the aqueous reaction HF + Zr(OH)3(OSiF3) → SiF4 + Zr(OH)4, undissociated molecules at 1 mol/L in pure water, no explicit solvent by DLPNO-CCSD(T)/CBS//B3LYP-D4 plus ωB97M-V/SMD solvation (remark: checked against only a few measurements; the continuum hydrates HF too weakly) → free energy of reaction ΔGr (T = 25 °C) 13.4 kJ/mol